First-principles data

crystal	system	theory	remark	electronic adsorption energy ΔE_ads, exothermic negative [eV]
trisilylamine adsorbed on hydroxylated α-Al2O3(0001), with 15.3 bridging OH per nm²	intact molecule, surface coverage 0.73 nm^-2	HSE06-D3//r2SCAN+rVV10	not checked against measurements	-0.77